DFT results

With HSE06 on r²SCAN geometries, we obtain for an In atom (bonded to 5 O; 2.91 Å from the defect) at an O vacancy (charge +2; the missing O was bonded to 2 In and 1 Ga; nearest metals Ga at 2.2 Å, In at 2.5 Å, Ga at 2.5 Å, In at 2.9 Å and In at 3.5 Å) in indium gallium oxide (amorphous, 1 In per 2 Ga) (remark: such values missed their lab check, which had only other elements; a learned potential made the glass) an indium-115 quadrupolar coupling C_Q of 330 MHz.

Calculations on an In atom (bonded to 5 O; 2.89 Å from the defect) at interstitial H (charge -1; as H on metal; nearest metals In at 1.8 Å, In at 1.9 Å, In at 2.9 Å, In at 3.0 Å and Ga at 3.7 Å) in indium gallium oxide (amorphous, 2 In per 1 Ga) with HSE06 on r²SCAN geometries (remark: such values missed their lab check, which had only other elements; a learned potential made the glass; usually not the lowest form at this charge; the sign means little, as η is near 1) yield an indium-115 quadrupolar coupling C_Q of -354 MHz.

With HSE06 on r²SCAN geometries, we obtain for an In atom (bonded to 5 O; 3.85 Å from the defect) at an O vacancy with one H 3.3 Å away (charge -1; as H on metal; the missing O was bonded to 3 In and 1 Zn; the metals nearest to the vacant site are In at 1.8 Å, In at 1.9 Å, In at 2.0 Å, In at 3.4 Å and In at 3.5 Å) in indium zinc oxide (amorphous, 2 In per 1 Zn) (remark: such values missed their lab check, which had only other elements; a learned potential made the glass; metals trap two of the electrons, and in HSE06 such forms are almost never as stable as charge +1) an indium-115 quadrupolar coupling C_Q of 190 MHz.

With HSE06 on r²SCAN geometries, we obtain for an In atom (bonded to 5 O; 3.51 Å from the defect) at an O vacancy with one H 2.7 Å away (charge -1; as H on metal; the missing O was bonded to 3 In; the metals nearest to the vacant site are Ga at 1.6 Å, In at 2.1 Å, In at 2.1 Å, In at 2.2 Å and In at 3.9 Å) in amorphous multicomponent oxide with In, Ga and Zn cations in a mole ratio of 10:1:1 (remark: such values missed their lab check, which had only other elements; a learned potential made the glass; it may ionize in a larger cell; metals trap two of the electrons, and in HSE06 such forms are almost never as stable as charge +1) an indium-115 quadrupolar coupling C_Q of 196 MHz.

With HSE06 on r²SCAN geometries, we obtain for an In atom (bonded to 5 O; to 4 O without the defect; 2.83 Å from the defect) at interstitial H (charge +1; as a hydroxyl; nearest metals In at 2.5 Å, Zn at 2.5 Å, In at 2.6 Å, In at 2.8 Å and In at 3.0 Å) in amorphous multicomponent oxide with In, Ga and Zn cations in a mole ratio of 4:1:1 (remark: such values missed their lab check, which had only other elements; a learned potential made the glass) an indium-115 quadrupolar coupling C_Q of -285 MHz.

With LAK on r²SCAN geometries, we obtain for an In atom (with a share of the trapped electrons; neighbours O at 2.16, 2.27, 2.27 and 2.36 Å; nearest metal In at 3.04 Å; 1.6 Å from the defect) at an O vacancy with one H 2.3 Å away (charge -1; as H on metal; the missing O was bonded to 2 In and 1 Zn; the metals nearest to the vacant site are In at 1.6 Å, In at 1.8 Å, Zn at 2.3 Å, Zn at 2.8 Å and Zn at 3.3 Å) in amorphous multicomponent oxide with In, Ga and Zn cations in a mole ratio of 2:1:2 (remark: such values missed their lab check, which had only other elements; a learned potential made the glass; metals trap two of the electrons, and in HSE06 such forms are almost never as stable as charge +1) an indium-115 quadrupolar coupling C_Q of -162 MHz and an asymmetry η_Q of the quadrupole coupling tensor of 0.42.

Calculations on an In atom (bonded to 5 O at 2.07 to 2.32 Å) in indium zinc oxide (amorphous, 5 In per 1 Zn) (defect-free quenched configuration #6) with r²SCAN with semicore states (remark: such values missed their lab check, which had only other elements; a learned potential made the glass) yield an indium-115 quadrupolar coupling C_Q of -270 MHz.

Calculations on an In atom (bonded to 6 O; 2.76 Å from the defect) at interstitial H (charge +1; as a hydroxyl; nearest metals Ga at 2.5 Å, In at 2.6 Å, In at 2.8 Å, In at 2.8 Å and In at 3.1 Å) in amorphous multicomponent oxide with In, Ga and Zn cations in a mole ratio of 2:3:1 with HSE06 on r²SCAN geometries (remark: such values missed their lab check, which had only other elements; a learned potential made the glass) yield an indium-115 quadrupolar coupling C_Q of 163 MHz.

With LAK on r²SCAN geometries, we obtain for an In atom (bonded to 6 O at 2.11 to 2.46 Å) in amorphous In-Ga oxide (In:Ga = 1:5) (defect-free, quenched sample 6) (remark: such values missed their lab check, which had only other elements; a learned potential made the glass) an indium-115 quadrupolar coupling C_Q of 180 MHz.

Calculations on an In atom (bonded to 6 O at 2.12 to 2.55 Å) in indium zinc oxide (amorphous, 1 In per 1 Zn) (defect-free quenched configuration #5) with r²SCAN with semicore states (remark: such values missed their lab check, which had only other elements; a learned potential made the glass) yield an indium-115 quadrupolar coupling C_Q of -107 MHz.

Calculations on an In atom (bonded to 5 O; 3.84 Å from the defect) at an O vacancy (charge +2; the missing O was bonded to 1 In and 2 Ga; nearest metals Ga at 1.8 Å, Ga at 2.3 Å, In at 2.5 Å, In at 3.1 Å and In at 3.4 Å) in indium gallium oxide (amorphous, 1 In per 1 Ga) with HSE06 on r²SCAN geometries (remark: such values missed their lab check, which had only other elements; a learned potential made the glass) yield an indium-115 quadrupolar coupling C_Q of 430 MHz.

With LAK on r²SCAN geometries, we obtain for an In atom (bonded to 5 O; 3.94 Å from the defect) at an O vacancy (charge +2; the missing O was bonded to 1 In and 2 Ga; nearest metals Ga at 1.7 Å, In at 2.3 Å, Ga at 2.9 Å, Ga at 3.0 Å and In at 3.5 Å) in amorphous multicomponent oxide with In, Ga and Zn cations in a mole ratio of 3:2:1 (remark: such values missed their lab check, which had only other elements; a learned potential made the glass) an indium-115 quadrupolar coupling C_Q of -176 MHz.

With HSE06 on r²SCAN geometries, we obtain for an In atom (bonded to 5 O; to 6 O without the defect; 2.30 Å from the defect) at an O vacancy (charge 0; the missing O was bonded to 2 In and 2 Zn; nearest metals In at 1.6 Å, Zn at 1.8 Å, In at 2.3 Å, Zn at 2.5 Å and Zn at 3.4 Å) in amorphous multicomponent oxide with In, Ga and Zn cations in a mole ratio of 2:1:3 (remark: such values missed their lab check, which had only other elements; a learned potential made the glass; the sign means little, as η is near 1) an indium-115 quadrupolar coupling C_Q of 183 MHz.

Calculations on an In atom (bonded to 6 O at 2.10 to 2.48 Å) in amorphous multicomponent oxide with In, Ga and Zn cations in a mole ratio of 5:1:3 (defect-free quenched configuration #6) with r²SCAN with semicore states (remark: such values missed their lab check, which had only other elements; a learned potential made the glass) yield an indium-115 quadrupolar coupling C_Q of -139 MHz.

With DFT (r2SCAN), we obtain for an In atom (bonded to 5 O and 1 H; to 5 O without the defect; 2.22 Å from the defect) at an O vacancy with one H 2.9 Å away (charge -1; as H on metal; the missing O was bonded to 2 In, 1 Ga and 1 Zn; the metals nearest to the vacant site are Ga at 1.4 Å, In at 2.0 Å, In at 2.2 Å, Zn at 2.4 Å and Ga at 3.2 Å) in amorphous multicomponent oxide with In, Ga and Zn cations in a mole ratio of 3:1:1 (remark: such values missed their lab check, which had only other elements; a learned potential made the glass; the structure isn't a minimum in HSE06; it may ionize in a larger cell; metals trap two of the electrons, and in HSE06 such forms are almost never as stable as charge +1) an indium-115 quadrupolar coupling C_Q of 240 MHz and an asymmetry η_Q of the quadrupole coupling tensor of 0.86.

Calculations on an In atom (bonded to 5 O; to 6 O without the defect; 2.43 Å from the defect) at an O vacancy holding two H (charge 0; as two H on metals; the missing O was bonded to 3 In and 1 Ga; nearest metals Ga at 1.9 Å, In at 2.3 Å, In at 2.4 Å, In at 2.8 Å and Zn at 3.3 Å) in low-density amorphous InGaZnO4 (5.53 g/cm³) with HSE06 on r²SCAN geometries (remark: such values missed their lab check, which had only other elements; a learned potential made the glass; includes a lasting rearrangement of the glass) yield an indium-115 quadrupolar coupling C_Q of -278 MHz.

With HSE06 on r²SCAN geometries, we obtain for an In atom (neighbours O at 2.08, 2.17, 2.17 and 2.34 Å; H at 1.76 Å; nearest metal In at 2.99 Å; 1.76 Å from the defect) at an O vacancy with one H 2.1 Å away (charge -1; as H on metal; the missing O was bonded to 3 In; the metals nearest to the vacant site are In at 1.6 Å, In at 1.8 Å, In at 2.1 Å, In at 3.6 Å and In at 3.8 Å) in amorphous form of In2O3 (remark: such values missed their lab check, which had only other elements; a learned potential made the glass; it may ionize in a larger cell; metals trap two of the electrons, and in HSE06 such forms are almost never as stable as charge +1) an indium-115 quadrupolar coupling C_Q of -446 MHz and an asymmetry η_Q of the quadrupole coupling tensor of 0.53.

Calculations on an In atom (bonded to 6 O; 3.12 Å from the defect) at interstitial H (charge +1; as a hydroxyl; nearest metals Ga at 2.4 Å, In at 2.6 Å, In at 2.7 Å, In at 2.8 Å and In at 3.1 Å) in indium gallium oxide (amorphous, 3 In per 1 Ga) with DFT (r2SCAN) (remark: such values missed their lab check, which had only other elements; a learned potential made the glass) yield an indium-115 quadrupolar coupling C_Q of -209 MHz and an asymmetry η_Q of the quadrupole coupling tensor of 0.56.